DFT results

With r²SCAN, we obtain for IrAlSi [Amm2] a free-carrier plasma energy without interband screening of 4.70 eV, a lowest principal unscreened plasma frequency of 3.59 eV, a lowest bulk plasmon energy of 20.89 eV, a solar absorptivity of the opaque material of 51 %, a light transmittance τ_v of a 10 nm layer of 30 % and a hyperbolic bandwidth of 0.00 eV.